{"formula": "CCCC adsorbed at the (011) face of PtSi with Si termination (axis convention b < a < c)", "xc": "rev-vdW-DF2", "shortest bond from adsorbate C to surface Si [Å]": 1.83, "longest C-C bond length within the adsorbate [Å]": 1.34}
{"formula": "CH3CH(CH)O on the Si/Ti-terminated C54 TiSi2(131) surface (a < b < c setting)", "xc": "rev-vdW-DF2", "shortest bond from adsorbate C to surface Si [Å]": 1.86, "shortest bond from adsorbate C to surface Ti [Å]": 2.16, "shortest bond from adsorbate H to surface Ti [Å]": 2.00, "shortest bond from adsorbate O to surface Ti [Å]": 1.84, "longest C-H bond length within the adsorbate [Å]": 1.13, "longest C-C bond length within the adsorbate [Å]": 1.54}
{"formula": "CH on Si-terminated NiSi2(111)", "xc": "rev-vdW-DF2", "shortest bond from adsorbate C to surface Si [Å]": 1.90, "shortest bond from adsorbate C to surface Ni [Å]": 2.07, "C-H bond length within the adsorbate [Å]": 1.10}
{"formula": "CH2CN adsorbed at the (011) face of IrSi with Si termination (axis convention b < a < c)", "xc": "rev-vdW-DF2", "shortest bond from adsorbate C to surface Si [Å]": 2.06, "shortest bond from adsorbate N to surface Si [Å]": 1.94, "C-H bond length within the adsorbate [Å]": 1.10, "C-C bond length within the adsorbate [Å]": 1.41, "C-N bond length within the adsorbate [Å]": 1.18}
{"formula": "adsorbed cyclic C(CCH2)CCCHCH on the NiSi(111) surface exposing both Ni and Si", "xc": "rev-vdW-DF2", "shortest bond from adsorbate C to surface Si [Å]": 1.88, "shortest bond from adsorbate C to surface Ni [Å]": 2.06, "longest C-C bond length within the adsorbate [Å]": 1.48}
{"formula": "CH3CH2CH2 on the mixed cobalt/silicon-terminated CoSi (100) surface", "xc": "rev-vdW-DF2", "shortest bond from adsorbate C to surface Si [Å]": 1.94, "C-H bond length within the adsorbate [Å]": 1.14, "longest C-C bond length within the adsorbate [Å]": 1.53}
{"formula": "CHCHCHCCH on Si-terminated TaSi2(10-12)", "xc": "rev-vdW-DF2", "shortest bond from adsorbate C to surface Si [Å]": 1.86, "shortest bond from adsorbate C to surface Ta [Å]": 2.27, "longest C-H bond length within the adsorbate [Å]": 1.11, "longest C-C bond length within the adsorbate [Å]": 1.46}
{"formula": "CHC(CH)N adsorbed on Si-terminated CoSi2(111) precovered with 16.1 Si per nm²", "case": "1.12 nm² cell", "xc": "rev-vdW-DF2", "shortest bond from adsorbate C to surface Si [Å]": 1.85, "shortest bond from adsorbate N to surface Si [Å]": 1.72, "C-H bond length within the adsorbate [Å]": 1.09, "longest C-C bond length within the adsorbate [Å]": 1.42, "C-N bond length within the adsorbate [Å]": 1.43}
{"formula": "CH2C(C)CCH adsorbed on Ru/Si-terminated CsCl-type RuSi(110)", "xc": "rev-vdW-DF2", "shortest bond from adsorbate C to surface Si [Å]": 1.79, "shortest bond from adsorbate C to surface Ru [Å]": 2.06, "longest C-C bond length within the adsorbate [Å]": 1.50, "longest C-H bond length within the adsorbate [Å]": 1.10}
{"formula": "CNH2 adsorbed on Sc/Si-terminated ScSi(010) (axes c < a < b)", "xc": "rev-vdW-DF2", "remark": "the program warned about an electronic state", "shortest bond from adsorbate C to surface Si [Å]": 2.02, "shortest bond from adsorbate C to surface Sc [Å]": 2.20, "shortest bond from adsorbate N to surface Sc [Å]": 2.25, "C-N bond length within the adsorbate [Å]": 1.48, "N-H bond length within the adsorbate [Å]": 1.03}
{"formula": "HCHO/MoSi2(10-11) (hexagonal phase, Si termination)", "xc": "rev-vdW-DF2", "shortest bond from adsorbate C to surface Si [Å]": 1.96, "shortest bond from adsorbate O to surface Si [Å]": 1.66, "C-H bond length within the adsorbate [Å]": 1.10, "C-O bond length within the adsorbate [Å]": 1.44}
{"formula": "CF on mono-Cl-terminated Si(100)-(2×1), both dimer atoms carrying one Cl each", "case": "not dissociated, surface concentration 0.85E14 cm-2", "xc": "r2SCAN+rVV10", "remark": "the gap nearly closes, so it's sensitive to the cell and method; at best metastable, as a reacted form is lower in r2SCAN+rVV10", "shortest bond from adsorbate C to surface Si [Å]": 2.00, "largest change in C-F bond length on adsorption [Å]": 0.038}
{"formula": "CH2CHCHC on Si-terminated Mo3Si(110)", "xc": "rev-vdW-DF2", "shortest bond from adsorbate C to surface Si [Å]": 1.90, "shortest bond from adsorbate C to surface Mo [Å]": 2.06, "longest C-C bond length within the adsorbate [Å]": 1.47, "longest C-H bond length within the adsorbate [Å]": 1.10}